First-principles data

Crystal  Space group  Functional  DOS at the Fermi level [per eV per atom]
Lu5Mg24  I-43m  r2SCAN meta-GGA  0.59
MnNi6Ga5  Cmmm  r2SCAN meta-GGA  0.44
Fe2Pt9Ag  P4/mmm  r2SCAN meta-GGA  0.71
Mg2Cu2Ga  Immm  r2SCAN meta-GGA  0.28
YScPd2Al4  Amm2  r2SCAN meta-GGA  0.43
La2Sn3  P4/mbm  r2SCAN meta-GGA  0.45
RhPtCuIn  F-43m  r2SCAN meta-GGA  0.25
LaCu2  I4_1/amd  r2SCAN meta-GGA  0.61